Within r2SCAN, orthorhombic PtSmGe [Pnma] is found to have a rise of the highest Raman-active line for 1% of linear compression of 10.2 cm⁻¹.
rhombohedral InGeTe [R-3m] was studied in r2SCAN+rVV10, where its rise of the highest Raman-active line for 1% of linear compression equals 3.07 cm⁻¹.
tetragonal GaNi4Y2Si3 [P-4m2] was studied in r2SCAN, where its rise of the highest Raman-active line for 1% of linear compression equals 22.5 cm⁻¹.